Simulation summary

Q: What does isotropic Eliashberg theory in PBEsol give for Sc2TaWC4 (R-3m)?
A: The Tc (isotropic Migdal–Eliashberg) is 8.5 K.

Q: What does isotropic Eliashberg theory in PBEsol give for TiP (No. 225)?
A: The Tc (isotropic Migdal–Eliashberg) is 4.6 K.